First-principles data

Q: What does DFT-HSE06 give for a neutral La vacancy (site 2 of 3) in SrMg6La5 (space group C2/m) (24-atom cell, from the pure elements) (remark: doubtful: it includes the strain energy of another functional's geometry)?
A: The formation energy E_f is 1.96 eV.

Task: estimate the DFT-PBEsol result for a substitutional Si impurity at the Sn site (Si_Sn) in ScPdCuSn (space group #216) (1 in 8).
Answer: density of states N(E) averaged over approximately E_F ± 0.4 eV 0.358 states/eV per atom

Q: What does WC give for Pb substituting for La (site 2 of 2) in La2W2O9 (space group P-1) (1 in 4) (remark: doubtful: it includes the strain energy of another functional's geometry)?
A: The ΔE_sub is 8.08 eV.

Q: What does DFT-r2SCAN give for a (010)-oriented surface of Ta3W2C5 (space group #71) (8.8 Å film)?
A: The density of states N(E) averaged over approximately E_F ± 0.2 eV is 0.349 states/eV per atom.

Task: estimate the DFT-r2SCAN result for a neutral vacancy on the Si sublattice (V_Si) in SrPd2GaSi (space group #129) (40-atom cell).
Answer: average nearest-neighbor outward relaxation at the defect site 0.281 Å and largest displacement magnitude among host-lattice atoms 0.582 Å

Task: estimate the PET-OMAD-S (machine-learned potential) result for a (100)-oriented surface of W5Ag2 (space group #12) (9.2 Å film).
Answer: surface energy 1.66 J/m²

Task: estimate the DFT-PBEsol result for the (110) surface of HfFe2Ge (space group Fm-3m) (4.2 Å film).
Answer: maximum site-projected spin moment 1.007 Bohr magnetons

Task: estimate the DFT-PBEsol result for a substitutional Al impurity at the Ge site (Al_Ge) in VMo4GeSi2 (space group #15) (1 in 4).
Answer: density of states N(E) averaged over approximately E_F ± 0.4 eV 0.609 states/eV per atom

Q: What does vdW-DF2 give for VCuAu (space group #40)?
A: The theoretical VBM–CBM gap is 0.00 eV.

Task: estimate the DFT-PBEsol result for Al substituting for Mg in MgNiAu6 (space group P4/mmm) (1 in 4).
Answer: ΔE_sub 0.62 eV

Q: What does DFT-HSE06 give for a (11-20)-oriented surface of SrCaNCl (space group #160) (7.5 Å film)?
A: The theoretical VBM–CBM gap is 1.72 eV.

Q: What does r2SCAN+rVV10 give for a (101)-oriented surface of Sc5Si3 (space group #140) (9.5 Å film)?
A: The surface energy is 1.52 J/m².

Task: estimate the MS-B86bl result for the (001) surface of Ca3CrN3 (space group Cmcm) (12.5 Å film) (remark: doubtful: it includes the strain energy of another functional's geometry).
Answer: surface energy 0.67 J/m²

Q: What does HSE12s give for a sheet of ordered Zr0.75Ti0.25S2 (space group #166) (1 layer)?
A: The theoretical lowest direct band-gap energy E_dir is 1.579 eV.

Task: estimate the PET-OMat-S+D3(BJ) (machine-learned potential) result for a (11-20)-oriented surface of ordered Hg0.2Zn0.8Se0.2Te0.8 (space group #160) (4.3 Å film).
Answer: surface energy 0.33 J/m²

Q: What does TM give for a neutral Fe-on-Ir antisite in Fe3IrSi4 (space group R3) (32-atom cell)?
A: The density of states N(E) averaged over approximately E_F ± 0.4 eV is 0.630 states/eV per atom, the near-E_F spin polarization is 22.31 %, the total magnetization of the cell is 3.042 Bohr magnetons and the maximum site-projected spin moment is 0.312 Bohr magnetons.

Q: What does DFT-PBEsol give for a (110)-oriented surface of IrRhIn2 (space group #225) (11.3 Å film)?
A: The theoretical VBM–CBM gap is 0.00 eV.

Q: What does DFT (LDA) give for Sn2Ge3STe4 (space group Cm)?
A: The theoretical widest DOS gap near the Fermi level E_F is 0.306 eV and the theoretical electronic gap between occupied and empty levels is 0.306 eV.

Task: estimate the EAM (force field) result for Pt7Ag4 (space group #12).
Answer: lowest ω_opt(Γ) (< 0 if imaginary) 55.11 1/cm

Q: What does HSE06+D3(BJ) give for VPt2S4Te2 (space group #12)?
A: The maximum site-projected spin moment is 1.779 Bohr magnetons.

Q: What does r2SCAN+SOC give for Sr8RhAu2 (space group #12)?
A: The mean atomic volume is 41.0 Å³ per atom.

Q: What does DFT (LDA) give for Mo2CrPdN (space group P4/mmm)?
A: The total magnetic moment per atom is 0.21 μB/atom.

Task: estimate the DFT-r2SCAN result for a substitutional Mo impurity at the Zr site (Mo_Zr) in Al4Zr2C5 (space group #12) (1 in 6).
Answer: density of states N(E) averaged over approximately E_F ± 0.4 eV 0.185 states/eV per atom

Task: estimate the Stillinger-Weber (force field) result for a (010)-oriented surface of ordered Cd0.5Zn0.5S (space group #33) (11.9 Å film).
Answer: surface energy 1.04 J/m²